{"formula": "subsurface Si interstitial at the Al-terminated Al3Ti(110) surface", "case": "1.4 Si atoms/nm², most stable site up to 2.15 Å deep", "xc": "BEEF-vdW on rescaled rev-vdW-DF2 geometries", "remark": "the same calculation in rev-vdW-DF2 missed its lab check on pure metals; metastable, as a structure with a displaced host atom lies over 1 eV lower; reference state: metastable, as a structure with a displaced host atom lies lower", "energy relative to Si on the surface [eV]": 1.46}